Calculated properties

When a neutral Ge-on-Pt antisite defect in a sheet of Ge2PtS2Te2 (35-atom cell) is calculated with r2SCAN+D3(BJ)-ATM, the ionization potential is 5.94 eV. When a neutral Sn-on-S antisite defect (next to 3 Sn) in a sheet of Sn2PtS6 (27-atom cell) is calculated with PBEsol (remark: doubtful), the ionization potential is 5.76 eV. When a sheet of ZrTi2Sn2S10 is calculated with r2SCAN, the ionization potential is 6.77 eV. When the (010) surface of PtGeSb in P21/c (6.4 Å film) is calculated with HSE06, the ionization potential is 4.57 eV.